## Sn5Y8Ge (I-4)
DFT-r2SCAN results
states at the Fermi level: 0.098 per eV per atom

## MnGe2 (C2/m)
DFT-r2SCAN results
states at the Fermi level: 0.51 per eV per atom

## BiInAg6 (Pmm2)
DFT-r2SCAN results
states at the Fermi level: 0.27 per eV per atom

## BaSrMgGa (F-43m)
DFT-r2SCAN results
states at the Fermi level: 0.96 per eV per atom

## Zn2AgBa3 (P4/mmm)
DFT-r2SCAN results
states at the Fermi level: 1.02 per eV per atom

## Zr3ScP4 (P2/c)
DFT-r2SCAN results
states at the Fermi level: 0.39 per eV per atom

## RhMg6Sb2 (P-62m)
DFT-r2SCAN results
states at the Fermi level: 0.36 per eV per atom

## Ga5Co2 (P6_3/mmc)
DFT-r2SCAN results
states at the Fermi level: 0.12 per eV per atom